Simulation summary

monoclinic SrPtH4 (C2/c) by DD-RSH-CAM with spin-orbit coupling -> computed E_g^dir − E_g (DD-RSH-CAM) 0.31 eV
monoclinic GeIrSe (P21/c) by DD-RSH-CAM with spin-orbit coupling -> computed E_g^dir − E_g (DD-RSH-CAM) 0.16 eV
monoclinic Ga3AsS3 (Cm) by DD-RSH-CAM with spin-orbit coupling -> computed E_g^dir − E_g (DD-RSH-CAM) 0.06 eV
hexagonal CdCN2 (P63/mmc) by DD-RSH-CAM with spin-orbit coupling -> computed E_g^dir − E_g (DD-RSH-CAM) 0.00 eV
monoclinic In3AsSe3 (Cm) by DD-RSH-CAM with spin-orbit coupling -> computed E_g^dir − E_g (DD-RSH-CAM) 0.00 eV
AgAlTeSe (I212121) by DD-RSH-CAM with spin-orbit coupling -> computed E_g^dir − E_g (DD-RSH-CAM) 0.00 eV
rhombohedral PbHfO3 (R3c) by DD-RSH-CAM with spin-orbit coupling -> computed E_g^dir − E_g (DD-RSH-CAM) 0.00 eV
monoclinic Cd2SiTe2Se2 (C2) by DD-RSH-CAM with spin-orbit coupling -> computed E_g^dir − E_g (DD-RSH-CAM) 0.05 eV
tetragonal AlHSe (P42/mmc) by DD-RSH-CAM with spin-orbit coupling -> computed E_g^dir − E_g (DD-RSH-CAM) 0.34 eV
ZrTiNb2O6N2 (P-1) by DD-RSH-CAM with spin-orbit coupling -> computed E_g^dir − E_g (DD-RSH-CAM) 0.18 eV
BaPbAl4O8 (P21) by DD-RSH-CAM with spin-orbit coupling -> computed E_g^dir − E_g (DD-RSH-CAM) 0.10 eV
trigonal HgAsP3 (P3m1) by DD-RSH-CAM with spin-orbit coupling -> computed E_g^dir − E_g (DD-RSH-CAM) 0.38 eV
B6P (R-3m) by DD-RSH-CAM -> computed E_g^dir − E_g (DD-RSH-CAM) 0.28 eV
orthorhombic Cs4NiPdSbP3 (Imm2) by DD-RSH-CAM with spin-orbit coupling -> computed E_g^dir − E_g (DD-RSH-CAM) 0.29 eV
CdSn4Te5 (P3m1) by DD-RSH-CAM with spin-orbit coupling -> computed E_g^dir − E_g (DD-RSH-CAM) 0.00 eV
orthorhombic AlS (Imm2) by DD-RSH-CAM -> computed E_g^dir − E_g (DD-RSH-CAM) 0.82 eV
tetragonal InGa2AlSb4 (P-42m) by DD-RSH-CAM with spin-orbit coupling -> computed E_g^dir − E_g (DD-RSH-CAM) 0.00 eV
tetragonal CaMgSi2As4 (I-4) by DD-RSH-CAM with spin-orbit coupling -> computed E_g^dir − E_g (DD-RSH-CAM) 0.00 eV
BeSiO3 (C222) by DD-RSH-CAM -> computed E_g^dir − E_g (DD-RSH-CAM) 0.11 eV
alpha-LiAlO2 (R-3m) by DD-RSH-CAM -> computed E_g^dir − E_g (DD-RSH-CAM) 0.08 eV
rhombohedral TlGaO2 (R32) by DD-RSH-CAM with spin-orbit coupling -> computed E_g^dir − E_g (DD-RSH-CAM) 0.22 eV
monoclinic In4SeS3 (Cc) by DD-RSH-CAM with spin-orbit coupling -> computed E_g^dir − E_g (DD-RSH-CAM) 0.12 eV
AgCu2AlGeS5 (Cc) by DD-RSH-CAM with spin-orbit coupling -> computed E_g^dir − E_g (DD-RSH-CAM) 0.00 eV
orthorhombic Sb2Se5 (Ama2) by DD-RSH-CAM with spin-orbit coupling -> computed E_g^dir − E_g (DD-RSH-CAM) 0.00 eV
Ge2TeI2 (R-3m) by DD-RSH-CAM with spin-orbit coupling -> computed E_g^dir − E_g (DD-RSH-CAM) 0.00 eV
monoclinic InGa2Al2Sb5 (C2) by DD-RSH-CAM with spin-orbit coupling -> computed E_g^dir − E_g (DD-RSH-CAM) 0.03 eV
monoclinic LiCaCuGeS4 (Pc) by DD-RSH-CAM with spin-orbit coupling -> computed E_g^dir − E_g (DD-RSH-CAM) 0.04 eV
cubic MgBe3O4 (P-43m) by DD-RSH-CAM -> computed E_g^dir − E_g (DD-RSH-CAM) 0.00 eV
orthorhombic Be7SiN6 (Pmm2) by DD-RSH-CAM -> computed E_g^dir − E_g (DD-RSH-CAM) 0.05 eV
Sb4SeS6 (P2) by DD-RSH-CAM with spin-orbit coupling -> computed E_g^dir − E_g (DD-RSH-CAM) 0.08 eV
BeB4S7 (C2) by DD-RSH-CAM -> computed E_g^dir − E_g (DD-RSH-CAM) 0.24 eV
rhombohedral NaPbZrVO6 (R3m) by DD-RSH-CAM with spin-orbit coupling -> computed E_g^dir − E_g (DD-RSH-CAM) 0.39 eV